First-principles data

Task: estimate the harmonic transition-state theory on r2SCAN+rVV10//rev-vdW-DF2 result for the elementary step RuO(C6H6)* + * → Ru(C6H6)* + O* on Ru(10-15) (remark: the same calculation in rev-vdW-DF2 missed its lab check on barriers; a bond is so stretched that an adsorbate may be little more than its pieces; the barrier may be too low, as DFT didn't follow the whole path).
Answer: log10(k1/s⁻¹), forward step, T = 200 °C 10.0, log10(k1/s⁻¹), forward step, T = 300 °C 10.6 and log10(k1/s⁻¹), forward step, T = 400 °C 11.0

Q: What does harmonic transition-state theory on RPBE//rev-vdW-DF2 give for HCO(ads) → CH(ads) + O(ads) on hexagonal MoSi2(10-11) (Si termination)?
A: The log10(k1/s⁻¹), forward step, T = 200 °C is 8.2, the log10(k1/s⁻¹), forward step, T = 300 °C is 9.1, the log10(k1/s⁻¹), forward step, T = 400 °C is 9.7 and the 300 °C reverse rate constant per site at unit coverages, log10(k/s⁻¹) is -1.3.

Q: What does harmonic transition-state theory on rev-vdW-DF2 give for the reaction Ni(CH3N(CH3)CH2C(CH3)O)(dmap)* → Ni(dmap)* + CH3N(CH3)CH2C(CH3)O* on Ni(111) (dmap: 1-dimethylamino-2-propoxide) (remark: this method missed its lab check on barriers; no saddle was found on the path)?
A: The log10(k1/s⁻¹), forward step, T = 200 °C is 9.7, the log10(k1/s⁻¹), forward step, T = 300 °C is 10.5, the log10(k1/s⁻¹), forward step, T = 400 °C is 11.1 and the 300 °C reverse rate constant per site at unit coverages, log10(k/s⁻¹) is 9.0.

Q: What does harmonic transition-state theory on RPBE//rev-vdW-DF2 give for the reaction Al(C2H5)2(acac)* → Al(C2H5)(acac)* + C2H5* on Al/Ir-terminated IrAl(110) (acac: acetylacetonate) (remark: a bond is so stretched that an adsorbate may be little more than its pieces; the reactant is unbound in this method, so this means little)?
A: The log10(k1/s⁻¹), forward step, T = 200 °C is 11.2, the log10(k1/s⁻¹), forward step, T = 300 °C is 11.6 and the log10(k1/s⁻¹), forward step, T = 400 °C is 11.9.

Q: What does harmonic transition-state theory on RPBE//rev-vdW-DF2 give for the reaction AlHI* → AlH* + I* on Al-terminated Al3Ti(110)?
A: The log10(k1/s⁻¹), forward step, T = 200 °C is 11.0, the log10(k1/s⁻¹), forward step, T = 300 °C is 11.4, the log10(k1/s⁻¹), forward step, T = 400 °C is 11.6 and the 300 °C reverse rate constant per site at unit coverages, log10(k/s⁻¹) is 12.4.

Q: What does harmonic transition-state theory on RPBE//rev-vdW-DF2 give for the elementary step CH2CHOH* + * → CH2COH* + H* on Ir(111)?
A: The log10(k1/s⁻¹), forward step, T = 200 °C is 10.9, the log10(k1/s⁻¹), forward step, T = 300 °C is 11.3, the log10(k1/s⁻¹), forward step, T = 400 °C is 11.6, the 300 °C reverse rate constant per site at unit coverages, log10(k/s⁻¹) is 5.1 and the log10 of the reaction probability per incident gas molecule at 300 °C is -3.6.

Q: What does harmonic transition-state theory on rev-vdW-DF2 give for the elementary step NH3* + * → NH2* + H* on Mo(111) (remark: this method missed its lab check on barriers)?
A: The log10(k1/s⁻¹), forward step, T = 200 °C is 5.3, the log10(k1/s⁻¹), forward step, T = 300 °C is 6.5, the log10(k1/s⁻¹), forward step, T = 400 °C is 7.3, the 300 °C reverse rate constant per site at unit coverages, log10(k/s⁻¹) is 0.0 and the log10 of the reaction probability per incident gas molecule at 300 °C is -0.2.

Task: estimate the harmonic transition-state theory on optB88-vdW//rev-vdW-DF2 result for the reaction Ti(N(CH3)2)2(NH)* → Ti(N(CH3)2)(NH)* + N(CH3)2* on N/Ti-terminated TiN(100) (remark: the same calculation in rev-vdW-DF2 missed its lab check on barriers).
Answer: log10(k1/s⁻¹), forward step, T = 200 °C -6.3, log10(k1/s⁻¹), forward step, T = 300 °C -3.0, log10(k1/s⁻¹), forward step, T = 400 °C -0.6 and 300 °C reverse rate constant per site at unit coverages, log10(k/s⁻¹) 6.9

Task: estimate the harmonic transition-state theory on r2SCAN+rVV10//rev-vdW-DF2 result for the reaction Al(CH3)2Cl* → Al(CH3)2* + Cl* on Al-terminated γ-TiAl(110) (remark: the same calculation in rev-vdW-DF2 missed its lab check on barriers; the slab's lower magnetic state isn't used).
Answer: log10(k1/s⁻¹), forward step, T = 200 °C 9.0, log10(k1/s⁻¹), forward step, T = 300 °C 10.0, log10(k1/s⁻¹), forward step, T = 400 °C 10.8 and log10 of the reaction probability per incident gas molecule at 300 °C 0.0

Task: estimate the harmonic transition-state theory on rev-vdW-DF2 result for the SiCl4* → SiCl3* + Cl* step on the Ni-terminated δ-Ni2Si(100) slab (axes b < a < c) (remark: this method missed its lab check on barriers; the saddle is mainly another motion than the bond's breaking).
Answer: log10(k1/s⁻¹), forward step, T = 200 °C 8.4, log10(k1/s⁻¹), forward step, T = 300 °C 9.1, log10(k1/s⁻¹), forward step, T = 400 °C 9.6, 300 °C reverse rate constant per site at unit coverages, log10(k/s⁻¹) -1.2 and log10 of the reaction probability per incident gas molecule at 300 °C -0.1

Task: estimate the harmonic transition-state theory on RPBE//rev-vdW-DF2 result for CH3C(CH)NCHCHNC(CH)CH3(ads) → CH3C(CH)NCHCHN(ads) + CH3CCH(ads) on mixed-terminated (Al/Ni) NiAl(110).
Answer: log10(k1/s⁻¹), forward step, T = 200 °C -6.0, log10(k1/s⁻¹), forward step, T = 300 °C -2.7, log10(k1/s⁻¹), forward step, T = 400 °C -0.4 and 300 °C reverse rate constant per site at unit coverages, log10(k/s⁻¹) -4.8

Task: estimate the harmonic transition-state theory on optB88-vdW//rev-vdW-DF2 result for the surface reaction HfNBr(ads) → HfN(ads) + Br(ads) on HfN(100) with mixed Hf/N termination (remark: the same calculation in rev-vdW-DF2 missed its lab check on barriers; the program warned about an electronic state).
Answer: log10(k1/s⁻¹), forward step, T = 200 °C 7.0, log10(k1/s⁻¹), forward step, T = 300 °C 7.9, log10(k1/s⁻¹), forward step, T = 400 °C 8.6 and 300 °C reverse rate constant per site at unit coverages, log10(k/s⁻¹) 10.7